Calculated properties

Q: What does DFT (r2SCAN) give for substitutional Zr on the Al site (Zr_Al) in AlN (charge +1, atom: Al with 4 N at 1.88 to 1.96 Å, 4.9 Å from the defect)?
A: The ground-state Bader charge of Al is 2.40 e and the change in Al Bader charge relative to the perfect crystal is 0.00 e.

Task: estimate the DFT (r2SCAN) result for tetragonal (P42/nmc) ZrO2 (clamped to the polar phase's (001) plane at -2% biaxial strain, in its own lowest orientation) (remark: the same calculation in r2SCAN+rVV10 missed its lab check).
Answer: εr^S (static, mean) 42.5, strain-clamped static relative permittivity normal to the film, fourfold axis perpendicular to the film normal 59.8, smallest principal component of the clamped static dielectric tensor 18.1, middle principal static relative permittivity at fixed strain 49.4 and largest principal static dielectric constant at fixed strain 59.8